Calculations on an I atom (in HI2OTi; bonded to Ti; accepting an H bond from O; one of 2 alike) of the adsorbed product of the step O-TiI3* + H2O → O-TiI2(OH)* + HI (earlier: TiI4 binds at O-H and loses I as HI) on hydroxylated (001) face of anatase-phase TiO₂ bearing 4.7 terminal OH groups per square nanometer (coverage 0.78 per nm²) with PBEsol ΔSCF on r²SCAN+rVV10 geometries (remark: not checked against measurements; the real surface's full reconstruction is left out; the product may have lower forms) yield a core-level I 3d5/2 binding-energy shift (relative to I bonded to Ti in gaseous titanium tetraiodide) of -1.58 eV.
With r²SCAN+rVV10//rev-vdW-DF2, we obtain for the reaction Ir(EtCp)(cod)* → Ir(cyclo[CCH2CH2CHCHCH2CH2CH])(EtCp)* + H* on Ir(111) precovered with 5.6 CO per nm² (1.61 nm² cell, cod: 1,5-cyclooctadiene) (remark: the same calculation in rev-vdW-DF2 missed its lab check on clean surfaces' barriers; the barrier may be too high, as the path starts above the reactants' lowest state) a transition-state energy relative to the adsorbed reactant of 0.95 eV and a ΔEa,app (covered − clean), with gas-phase reference states of 0.43 eV.